Simulation summary

L10 GaTi, biaxial ε∥ = +1.2%, (001) plane
functional: PBE
density of electronic states g(E) within roughly 0.2 eV on either side of the Fermi level: 0.762 states/eV per atom
mean Fermi velocity ⟨vF⟩: 4.042 10⁵ m/s
strain energy per atom: 2.027 meV per atom
average in-plane normal stress (+ tensile, − compressive): 1.978 GPa

hexagonal diamond Si in P63/mmc, +4.5% biaxial strain in the (0001) plane, other dimensions held
functional: EDIP (force field)
strain energy per atom: 62.85 meV per atom
average in-plane normal stress (+ tensile, − compressive): 10.70 GPa

beta′-AgZn in Pm-3m
functional: PBE
density of electronic states g(E) within roughly 0.2 eV on either side of the Fermi level: 0.241 states/eV per atom
mean Fermi velocity ⟨vF⟩: 14.76 10⁵ m/s

B2 RuV in Pm-3m
functional: CHGNet 0.3.0 (machine-learned potential)
polycrystalline longitudinal sound velocity: 4.806 km/s
S-wave velocity of the polycrystalline material: 1.475 km/s
elastic-constant Debye temperature TD: 209.2 K